## SrGe₂ (022̄1) (P3̄m1, No. 164)
r2SCAN meta-GGA results
γ_surf: 0.70 J/m^2